First-principles data

Crystal; Space group; Case; observed; Method; Remark; Surface energy [J/m²]
RbK2LiGe2Si2; Pmmn; (110) surface; -; r2SCAN; may be polar; 0.32
Na₄Li₇Cu₃SnTe₉(100) surface; C222₁, No. 20; -; -; r2SCAN; may be polar; 0.36
Be23Si5N22; Pm; (100) surface; -; r2SCAN; may be polar; 1.94
Sc₃Ti₅Ni₈(110) surface; Pm-3m, No. 221; nonmagnetic calculation; -; r2SCAN; -; 1.52
TiO₂(100) surface; C2/c, No. 15; -; TiO2 (rutile, P42/mnm): mean surface energy 2.2 J/m² (surface enthalpy); r2SCAN; -; 0.89
ilmenite CoMnO₃(10-14) surface; -; -; -; r2SCAN; -; 1.30
Ti5Mn7Sn4; P-43m; (100) surface; -; r2SCAN; -; 1.52
Mn₂Co₃(10-11) surface; R-3m, No. 166; -; -; r2SCAN; -; 2.36
SnGeSeS; P21/m; (011) surface; -; r²SCAN+rVV10; -; 0.38
NiGa; P6/mmm; (20-21) surface, no spin; -; r2SCAN; -; 1.71
Ti4CrMnInSb; Pmm2; (100) surface; -; r2SCAN; -; 1.36
Ca₃Fe₄Sn₁₃(110) surface; Pm-3n, No. 223; -; -; r2SCAN; perhaps lowered by a distortion; 0.61